formula	space group	system	method	result
PbCd2SnTe4	Pmmm	-	LDA (VWN)	density of states within about 0.2 eV of the Fermi energy 0.220 states/eV per atom
MnCo3Te2Se2	Cmm2	-	DFT (r2SCAN)	density of states within about 0.2 eV of the Fermi energy 0.507 states/eV per atom; electron spin polarization in an energy window around E_F 32.73 %; largest single-site spin moment (m_max) 3.958 Bohr magnetons
Ti3Co2Au3	P-62m	under an applied pressure of 4 GPa	rMS-RPBEl	density of states within about 0.2 eV of the Fermi energy 0.693 states/eV per atom
PdZn8	I4/mmm	-	DFT (PBEsol)	density of states within about 0.2 eV of the Fermi energy 0.248 states/eV per atom
ZrNiGa	P-62m	in the unit cell of TiNiGa	optB88-vdW	density of states within about 0.2 eV of the Fermi energy 0.538 states/eV per atom
Ir3CuAl4	Pmmm	-	MS-PBEl	density of states within about 0.2 eV of the Fermi energy 0.372 states/eV per atom
HgSiSe	P3m1	under an applied pressure of 2 GPa	MS-PBEl	density of states within about 0.2 eV of the Fermi energy 0.288 states/eV per atom; ⟨v_F⟩ 8.156 10⁵ m/s
Au3AgIn3Sb2	I-4m2	-	DFT-LDA	density of states within about 0.2 eV of the Fermi energy 0.285 states/eV per atom
Sc4AuAg2Cd	R-3m	uniaxial [0001] strain of +3%	hybrid DFT (HSE06)	density of states within about 0.2 eV of the Fermi energy 0.551 states/eV per atom
LaCuO3	R-3c	+0.5% biaxial strain in the (0001) plane	DFT (r2SCAN)	density of states within about 0.2 eV of the Fermi energy 0.255 states/eV per atom; E(ε) − E(0) 0.428 meV per atom; half-trace of the in-plane stress tensor (compression negative) 1.396 GPa
Hf3S5Te	P3m1	sheared by +4.5% between the [11-20] and [0001] axes	r²SCAN+rVV10	density of states within about 0.2 eV of the Fermi energy 0.188 states/eV per atom
ScCdGa	P-6m2	in the unit cell of ScAgGa	DFT-LDA	density of states within about 0.2 eV of the Fermi energy 0.642 states/eV per atom; ⟨v_F⟩ 4.621 10⁵ m/s
RhAgNiAl5	P3m1	under an applied pressure of 2 GPa	mBEEF	density of states within about 0.2 eV of the Fermi energy 0.222 states/eV per atom
Co6AgAl2	Fmmm	-	DFT (r2SCAN)	density of states within about 0.2 eV of the Fermi energy 0.565 states/eV per atom; electron spin polarization in an energy window around E_F -40.78 %; largest single-site spin moment (m_max) 1.733 Bohr magnetons
Zn8AlGa	C2/m	-1.5% biaxial strain in (001), no Poisson relaxation	DFT (r2SCAN)	density of states within about 0.2 eV of the Fermi energy 0.272 states/eV per atom; half-trace of the in-plane stress tensor (compression negative) -3.158 GPa
In3Al2N2As3	R3m	in the unit cell of In3Al2N2P3	hybrid DFT (HSE06)	density of states within about 0.2 eV of the Fermi energy 0.048 states/eV per atom